crystal & space group & functional & remark & RuCuAl$_4$–CoCuAl$_4$ mixing energy (P4/mmm endmembers as reference) [meV per atom] \\
\hline
tetragonal Al$_8$Cu$_2$RuCo & I4/mmm & PBE & doubtful: it includes the strain energy of another functional's geometry & 6.856 \\